{"formula": "YC3O6H3", "sg": "R3m, no. 160", "case": "neutral H vacancy, 26-atom supercell", "xc": "PBEsol", "cell spin magnetic moment [Bohr magnetons]": 1, "largest single-site spin moment (m_max) [Bohr magnetons]": 0.218}
{"formula": "Mg4Zn4S7Se", "sg": "Pm, no. 6", "case": "neutral S vacancy (site 6 of 7), 32-atom supercell", "xc": "r2SCAN", "theoretical largest eigenvalue gap in the neighborhood of the Fermi level [eV]": 2.201, "theoretical energy gap between occupied and unoccupied states [eV]": 2.201}
{"formula": "Y3BiTe2", "sg": "C2/m", "xc": "PBEsol", "remark": "doubtful: it relaxed to a cell whose proportions differ from the given one's by over 8%", "θ_D from the mean sound velocity [K]": 226.0}
{"formula": "Pt4S3Se5", "case": "Bi substituting for Pt (site 4 of 4) in a sheet, x_Bi = 8.33%", "xc": "HISS", "remark": "doubtful", "ionization potential [eV]": 5.76}